First-principles data

Crystal	Symmetry	Case	Method	Remark	Result
SrTlO2Br	P21/m	-	LAK	doubtful: it includes the strain energy of another functional's geometry	enthalpy of formation -1.8 eV/atom
CaCl<sub>6</sub>CsMn(100)	No. 5	6.9-Å-thick slab	DFT (PBEsol)	-	largest local magnetic moment (spin contribution) 3.453 μ_B
barium hexafluoronickelate(IV)	No. 166	(11-20) facet, 11.0-Å-thick slab	hybrid DFT (HSE06)	-	electron affinity 6.6 eV
Fe<sub>2</sub>RhZr<sub>3</sub>	-	thin (110)-oriented layer, roughly 9 Å in thickness, a {110} face of the cubic parent, outermost iron substituted with cobalt	DFT (r2SCAN)	-	net magnetization 0.1 μB/atom
AlN<sub>2</sub>W	No. 156	-	DFT (r2SCAN)	-	a-axis length 3.017 Å; cell length c 11.28 Å; calculated density 8.918 g/cm3; avg. NN distance r<sub>NN</sub> 1.897 Å; separation of the closest pair of atoms 1.840 Å
AgAl<sub>2</sub>CuS<sub>2</sub>Te<sub>2</sub>	No. 1	-	hybrid DFT (HSE06)	-	theoretical band gap 2.4 eV
SScSe(100)	No. 4	7.4-Å-thick slab	hybrid DFT (HSE06)	doubtful: the cells may differ in a second way, such as a distortion that only some of them made, so their differences needn't come from the stated change	theoretical lowest direct bandgap 2.398 eV
Rh<sub>2</sub>Ti(001)	No. 62	15.6-Å-thick slab	DFT (LDA)	doubtful: it includes the strain energy of another functional's geometry	surface formation energy 2.7 J m-2
GeNi<sub>5</sub>	No. 12	-	DFT (r2SCAN)	-	atomic volume 11 Å3/atom
ordered Hf<sub>0.5</sub>Ti<sub>0.5</sub>NbO<sub>4</sub>	No. 44	-	hybrid DFT (HSE06)	doubtful: it includes the strain energy of another functional's geometry	enthalpy of formation -2.9 eV/atom
Au<sub>2</sub>BiSr<sub>2</sub>	-	thin (110)-oriented layer, ≈14-Å-thick layer with the outermost Sr substituted by Ba, indices in the ordered crystal's lattice basis	HISS	doubtful	work function Φ 1.9 eV
YAlGeO5	Pbam	Cd substituting for Al, 1 in 4	MACE-MPA-0 (machine-learned potential)	-	ΔE<sub>sub</sub> 7.4 eV
zinc silicate-V	No. 74	Ni incorporated on the Si sublattice, 1 of 4 replaced	DFT (PBEsol)	-	ΔE<sub>sub</sub> 7.6 eV
Ag<sub>6</sub>BaSr<sub>2</sub>	No. 191	Zn incorporated on the Ag sublattice, 1 of 18 replaced	DFT (PBEsol)	-	mean density of states in a window of roughly ±0.4 eV centred on E<sub>F</sub> 0.426 states/eV per atom
AlAs<sub>3</sub>Ga<sub>6</sub>P<sub>4</sub>	No. 44	Ge incorporated on the P sublattice (site 2 of 4), 1 of 8 replaced	DFT (r2SCAN)	-	a-axis length 3.923 Å; cell parameter along the b axis 3.923 Å; cell length c 39.17 Å; average bond length at the dopant site (4 nearest neighbors) 2.424 Å; change in average atomic volume 0.991 %
ordered Mo<sub>0.5</sub>W<sub>0.5</sub>O<sub>3</sub>	No. 99	-	HSEsol	-	theoretical width of the largest electronic gap close to E<sub>F</sub> 1.067 eV; theoretical energy separation between the highest filled and lowest empty states 1.067 eV
In4AlP2As3	Imm2	neutral In-on-As antisite (site 3 of 3), 30-atom cell, from the pure elements	DFT (r2SCAN)	-	defect formation energy 3.2 eV
ordered CsYS<sub>1.5</sub>Te<sub>0.5</sub>	No. 156	neutral S monovacancy (site 1 of 3), calculated in a cell of 32 atoms	r2SCAN+D3(BJ)-ATM	-	net spin magnetization integrated over the cell 0.000 μ_B; largest local magnetic moment (spin contribution) 0.000 μ_B
AlCsH<sub>2</sub>(100)	No. 63	11.9-Å-thick slab	vdW-DF3-opt2	doubtful: it includes the strain energy of another functional's geometry	surface formation energy 0.4 J m-2
sodium diselenide	No. 194	-	DFT (LDA)	doubtful: the gap is so narrow that the bands may be inverted	average electron effective mass 0.13 m0
ordered ZnS<sub>0.25</sub>Te<sub>0.75</sub>	No. 38	neutral Te self-interstitial, 32-atom cell, μ<sub>i</sub> = μ<sub>i</sub>(pure element)	PBEsol+D3	doubtful: it includes the strain energy of another functional's geometry	defect formation energy 1.5 eV
ordered Cd<sub>0.2</sub>Hg<sub>0.8</sub>S<sub>0.2</sub>Se<sub>0.8</sub>(100)	No. 119	4.3-Å-thick slab	DFT (PBEsol)	-	surface formation energy 0.2 J m-2
AuMnSe<sub>4</sub>	No. 10	Br incorporated on the Se sublattice (next to 2 Au and 1 Mn), Br doping level: 6.25%	DFT (PBEsol)	-	mean density of states in a window of roughly ±0.4 eV centred on E<sub>F</sub> 0.428 states/eV per atom; spin polarisation of the electronic states near the Fermi level -37.20 %; net spin magnetization integrated over the cell 7.605 μ_B; largest local magnetic moment (spin contribution) 2.287 μ_B
Ag<sub>2</sub>Al<sub>8</sub>Cu<sub>2</sub>NiPt<sub>3</sub>	No. 42	-	DFT (r2SCAN)	-	atomic volume 14 Å3/atom
Ta3NbC4	Pm-3m	-	PET-OMAD-S (machine-learned potential)	-	enthalpy of formation -0.7 eV/atom
Al<sub>6</sub>PtSr	No. 123	neutral Sr self-interstitial, 32-atom cell, μ<sub>i</sub> = μ<sub>i</sub>(pure element)	DFT (r2SCAN)	-	defect formation energy 2.9 eV
monoclinic hafnia(100)	-	10.0-Å-thick slab	DFT (PBEsol)	-	valence band maximum below the vacuum level 7.3 eV
N<sub>3</sub>P<sub>5</sub>Sn<sub>4</sub>	No. 146	-	r2SCAN+rVV10	doubtful: it includes the strain energy of another functional's geometry	excess enthalpy over a mechanical mixture of Pa-3 SnN<sub>2</sub> and Pa-3 SnP<sub>2</sub> 84.30 meV per atom
Ti5Ga11	P4mm	-	DFT (PBEsol)	-	elastic stiffness constant C<sub>33</sub> 210.1 GPa; elastic stiffness constant C<sub>44</sub> 73.58 GPa; Poisson's ratio (Voigt–Reuss–Hill average) 0.235
BiSbTe<sub>3</sub>	No. 160	two-dimensional structure, layer number N = 1	r2SCAN+D3(BJ)	-	avg. NN distance r<sub>NN</sub> 3.054 Å; thickness t measured between outermost atomic centres 7.472 Å; a-axis length 4.316 Å
Zn2HfO4	Pbam	Nb substituting for Hf, 1 in 4	HSE12	-	theoretical energy separation between the highest filled and lowest empty states 2.380 eV; net spin magnetization integrated over the cell 1 μ_B; largest local magnetic moment (spin contribution) 0.789 μ_B
Bi<sub>2</sub>CaIn<sub>3</sub>	No. 15	-	DFT (PBEsol)	-	wavenumber of the lowest-lying optical phonon at the Brillouin zone centre (negative if imaginary) 18.07 cm⁻¹